Crystal	Case	Functional	Remark	Result
amorphous SiO2 surface with an OH density of 4.1 nm⁻²	reaction O-H* + Hf(OtBu)4 → O-Hf(OtBu)3* + tBuOH (Hf(OtBu)4 = tetrakis(tert-butoxo)hafnium) at a full inhibitor layer of trimethoxy(propyl)silane (bound by Si(nPr)(OMe)3 + H* → SiC5H13O2* + CH4O; 2.8 per nm²), less one molecule per cell,, lateral cell area: 1.45 nm²	rev-vdW-DF2//r2SCAN+rVV10	not checked against measurements; one patch of a glass that a learned potential made; the slab has a lower form	ETS relative to the separated reactants 1.03 eV; reaction energy with the products still adsorbed, referenced to the separated reactants 0.81 eV; overall reaction energy, separated reactants to separated products 0.80 eV
bare W(110) slab	reaction Hf(OtBu)4 → C16H35HfO4* + H* (by C-H scission; Hf(OtBu)4 = tetrakis(tert-butoxo)hafnium) at a full inhibitor layer of bis(dimethylamino)dimethylsilane (bound by SiMe2(NMe2)2 → SiC4H12N* + C2H6N*; 1.3 per nm²), less one molecule per cell,, lateral cell area: 1.48 nm²	optB88-vdW//r2SCAN+rVV10	not checked against measurements	ETS relative to the separated reactants -0.16 eV; change in transition-state energy due to the inhibitor (inhibited − uninhibited, most favorable site on each) 2.20 eV; reaction energy with the products still adsorbed, referenced to the separated reactants -1.44 eV